Computed values

Task: estimate the r²SCAN result for a (100) slab of Ti2NiSn intermetallic in Ama2 (4.6 Å thick film).
Answer: WF 4.31 eV

Task: estimate the GGA-PBE result for a (100) slab of Co2ZrSi2 (cobalt zirconium silicide) in I4/mmm (5.6 Å thick film).
Answer: WF 4.22 eV

Task: estimate the GGA-PBE result for a (11-20) slab of Co2PtNi2 intermetallic in R3m (6.4 Å thick film).
Answer: WF 4.25 eV

Task: estimate the DFT-LDA result for the (100) surface of WMoSi4 in C2/m (11.7 Å film).
Answer: WF 4.65 eV